substitutional Al on an Hf site near the amorphous HfO₂/amorphous Al₂O₃ interface (1.6 Å into the amorphous HfO2 from interface 2, at a site bonded to 7 O) was studied in HISS (remark: one site in one model; shallow levels aren't counted; includes a wider rearrangement of the stack), where its lowest-formation-energy charge state across the whole amorphous HfO₂ band gap equals -1 e.

The Sn_Si–Niᵢ pair in diamond cubic silicon (charge +1, spin 1/2, about Cs symmetry, nucleus: Si with 1 Ni at 2.26 Å and 4 Si at 2.34 to 2.47 Å, 2.26 Å from the atom with the most spin) was studied in HSE06 (remark: sensitive to the k-mesh; the isotropic part lacks core polarization), where its weakest principal silicon-29 hyperfine coupling equals 0.94 MHz, its ²⁹Si principal hyperfine coupling constant (intermediate in magnitude) equals 1.33 MHz and its ²⁹Si A-tensor eigenvalue of greatest magnitude equals -34.3 MHz.

The band of the antisymmetric Si-C stretch of CH3 bonded to Si (mixed with the rock of CH3 bonded to Si; one mode per cell) at the reacting site before the step O-SiMe3* + InMe3 → O-InMe2* + SiMe4 (earlier: SiMe3(NMe2) binds at O-H and loses NMe2 as HNMe2) on (101) surface of α-cristobalite SiO₂ with 4.9 Q³ silanols/nm² (1.6 nm² cell) was studied in rev-vdW-DF2 (remark: not checked against measurements; less sure, as it couples to atoms that were held), where its surface-normal component of the infrared intensity per cell equals 0.1 km/mol.

Within RPBE//rev-vdW-DF2, SiH₃SiH₂SiH₂ adsorbed on Ni-terminated δ-Ni₂Si(100) (axes b < a < c) precovered with 2.9 PF₃ per nm² (1.05 nm² cell) (remark: the same calculation in rev-vdW-DF2 missed its lab check on clean surfaces; the layer rearranges into a higher form than its reference, and a lower one may exist; an adsorbate has partly split) is found to have an E_f (vs. SiH₄(g), H₂(g)) of -1.07 eV and a change in adsorbate binding energy from the clean surface (positive = weakened, negative = strengthened) of 1.42 eV.

Within r2SCAN, interstitial O at the interfaces of SiO₂ on both polar surfaces of GaN (0.2 Å into the GaN from interface 1, the Ga face, (0001), of GaN against SiO2, bonded to 2 Ga + 1 N at charge +2, bonded to 3 Ga at charge -2) (remark: one site in one model; the same calculation in HSE06 missed its lab check) is found to have a Hubbard U of the defect level, U_eff, with q = 0 as the middle charge state of 1.79 eV and a Hubbard U of the defect level, U_eff, with q = -1 as the middle charge state of -0.07 eV.

Within r2SCAN, (Ba, Ta) co-doped monoclinic HfO₂ (P21/c) with 3.12% Ba and 6.25% Ta on the cation sites (stress-free, one quasi-random Hf29Ta2BaO64 cell) (remark: not checked against measurements) is found to have a ΔE relative to the polar Pca2_1 phase of -51.6 meV per formula unit.

Nickel impurity atoms dissolved in hexagonal hafnium diboride (HfB₂) (P6/mmm) (rich limits set by the pure elements or spontaneous vacancies, ignoring other compounds) was studied in PBEsol on r2SCAN geometries (remark: not checked against measurements; may not be converged with the cell's size; this route is in doubt), where its Q_int (equilibrium, Hf-rich, from the most stable site) equals 7.70 eV and its Q_int (equilibrium, B-rich, from the most stable site) equals 6.74 eV.

A Ga atom (bonded to 4 O; 3.25 Å from the defect) at interstitial H (charge -1; as a hydroxyl; nearest metals Ga at 2.5 Å, Zn at 2.6 Å, Ga at 2.7 Å, Zn at 2.8 Å and Ga at 3.0 Å) in amorphous Ga-Zn-O with Ga:Zn = 5:1 was studied in r2SCAN (remark: such values missed their lab check; a learned potential made the glass; metals trap two of the electrons), where its C_Q (e²qQ/h) of ⁷¹Ga equals 12.7 MHz and its electric-field-gradient (EFG) asymmetry η equals 0.61.

Sc on In's site in bixbyite In2O3 (Ia-3) (C2-symmetric In site, charge +2, no free-carrier scattering, 1e20 defects/cm³, 300 K, relaxation-time approximation) was studied in PBEsol (partly with r2SCAN force constants) + T-matrix and Boltzmann transport (remark: the same calculation in r2SCAN missed its lab check on dopants that give free carriers; the defect's scattering is probably a little low), where its frequency below which phonons carry 50% of the heat equals 1.3 THz and its phonon MFP Λ at κ_cum/κL = 50% equals 130 nm.

Within harmonic transition-state theory on optB88-vdW//rev-vdW-DF2, the reaction MoHCp(CO)3* → MoHCp(CO)2* + CO* on Mo(110) precovered with 11.4 O per nm² (1.75 nm² cell) (remark: the same calculation in rev-vdW-DF2 missed its lab check on clean surfaces' barriers; a bond is so stretched that an adsorbate may be little more than its pieces; it may split as it lands; the layer has a lower arrangement that the search missed; may be too fast, as any rise to the separated fragments isn't counted) is found to have a log10(k1/s⁻¹), forward step, T = 200 °C of 7.3, a log10(k1/s⁻¹), forward step, T = 300 °C of 8.2 and a log10(k1/s⁻¹), forward step, T = 400 °C of 8.8.

Ti on Hf's site next to interstitial H in HfZrO4 (Pc) (polar orthorhombic phase, Hf and Zr in alternate (001) planes, charge +1, atom: Ti with 7 O at 1.97 to 2.23 Å and 1 H at 2.34 Å, part of the defect) was studied in PBEsol ΔSCF on r2SCAN geometries (remark: such values missed their lab check, which had only other elements), where its Ti 2p core-level shift with respect to Ti_Hf in the 0 charge state equals 0.33 eV.

rutile TiO₂ with 2 Ti replaced by La and 1 oxygen vacancy in a supercell of 8 formula units (lowest arrangement found, (001) film at 0% biaxial strain, space group P1, the ideal rutile cell's axes a ≤ b) was studied in r2SCAN+rVV10 (remark: this method missed its lab check; the rutile cell is partly reconstructed; r2SCAN+rVV10 missed a lab check of how strain shifts anatase's soft mode; undoped rutile TiO2 comes out much too soft), where its b-axis soft-mode frequency equals 221 cm-1, its soft phonon frequency for polarization along c equals 208 cm-1 and its soft-mode share of the c-axis lattice permittivity equals 0.12.